Within LDA, α-AuO$_{2}$F$_{6}$ (remark: doubtful: the average over energy may be far from the value at the Fermi level itself, and can even change the other way) is found to have a DOS within ~0.2 eV of E$_{F}$ of 0.942 states/eV per atom. NiAs-type CrTe (P6$_{3}$/mmc) ((0001) plane strained biaxially by -2%) was studied in LDA, where its DOS within ~0.2 eV of E$_{F}$ equals 0.710 states/eV per atom, its avg. Fermi velocity v$_{F}$ equals 3.689 10⁵ m/s, its spin polarisation of the electronic states near the Fermi level equals 38.24 % and its largest single-site spin moment (m$_{max}$) equals 3.572 μB. Experiment gives unstrained CrTe (NiAs type, P63/mmc) an ordered moment of 2.45 μB (for Cr).